According to r2SCAN+rVV10//rev-vdW-DF2, the reaction HCOOH* → HCO* + OH* on Mo(321) precovered with 1.2 C6H6 per nm² (1.67 nm² cell) (remark: the same calculation in rev-vdW-DF2 missed its lab check on clean surfaces' barriers; any barrier to entering the layer is left out) has an energy of the transition state relative to the gas-phase reactant of -1.83 eV.

According to rev-vdW-DF2, the reaction Cu(P(CH3)3)(acac)* → Cu(P(CH3)3)* + acac* on Al-terminated θ-CuAl2(001) precovered with 5.5 CH3 per nm² (1.83 nm² cell, acac: acetylacetonate) (remark: this method missed its lab check on clean surfaces' barriers; the surface itself rearranges; the layer rearranges into a higher form than its reference, and a lower one may exist; only an estimate, as no saddle converged) has an energy of the transition state relative to the gas-phase reactant of -2.80 eV.